Calculated properties

## α-cristobalite SiO2(101) with 4.9 single silanols per nm², loss peak (mostly the O-H stretch of weakly hydrogen-bonded OH bonded to Si; the lower in wavenumber of 2 such) in the infrared difference spectrum (after less before, reacting groups only, field normal to the surface, 20 cm-1 line width) of the step O-MoOCl3* + H → O-MoOCl2* + HCl (earlier: MoOCl4 binds at O-H and loses Cl as HCl), 1.6 nm² cell
r²SCAN+rVV10 results
remark: not checked against measurements; the product may have lower forms
equivalent single-line IR intensity of the bleach (peak-height basis, per cell): 4.8 km/mol